monoclinic indium disilicate (C2/m) was studied in HSE06 with spin-orbit coupling where it matters, where its effective mass of electrons equals 0.39 m₀.